First-principles data

Within MACE-MPA-0 (machine-learned potential), rhombohedral Mg2ScTaO6 in R3 (-0.75% biaxial strain in the (0001) plane) is found to have an energy relative to the unstrained cell of 1.302 meV/atom and a mean in-plane stress, positive in tension of -2.472 GPa.
trigonal ordered Mg0.125Cd0.25Zn0.625O in P3m1 was studied in DFT (r2SCAN), where its mean electron effective mass equals 0.18 electron masses.
Within MACE-MPA-0 (machine-learned potential), rhombohedral SrNiLiGa in R3m is found to have a shear modulus (Hill average) of 18.28 GPa, a Young's modulus (Hill average) of 47.46 GPa, an elastic constant C11 of 87.39 GPa, an elastic constant C12 of 39.22 GPa, an elastic constant C13 of 16.44 GPa and an elastic constant C33 of 53.21 GPa.
orthorhombic Rh2Sn3Pb in Fmm2 (at 3 GPa) was studied in DFT (r2SCAN), where its volume equals 19.8 Å³ per atom.
Within DFT-PBEsol, tetragonal Ni6SiGa in P4/mmm is found to have a volume of 10.7 Å³ per atom.
trigonal CdHg2SeTe2 in P3m1 was studied in DFT (LDA), where its elastic constant C44 equals 12.41 GPa, its Poisson's ratio (Hill average) equals 0.364, its longitudinal speed of sound in a polycrystal equals 3.031 km/s, its transverse speed of sound in a polycrystal equals 1.400 km/s and its elastic Debye temperature equals 148.1 K.
monoclinic ScGaIn2S6 in Pm (on the lattice of ScGaBi2S6) was studied in DFT-PBEsol, where its mean distance to the nearest neighbour equals 2.384 Å and its mean distance from the In site to its 6 nearest neighbours equals 2.751 Å.
Within DFT (r2SCAN), trigonal ordered Ba0.5Ca0.5AgAs in P-3m1 is found to have a formation energy of -0.91 eV per atom.